Computed values

Compound	Space group	System	Functional	max. long-lived d moment (PM state) [Bohr magnetons]	Highest instantaneous on-site magnetic moment of the d electrons [Bohr magnetons]
K₂VBr₆	-	(111) thin film, thickness: approx. 12 Å, indexing: ordered cell	PBEsol+DMFT	1.106	1.744
TiCo₂Al	P4/mmm	Zr_Ti defect, 1 of 8 replaced	PBEsol+DMFT	0.291	1.595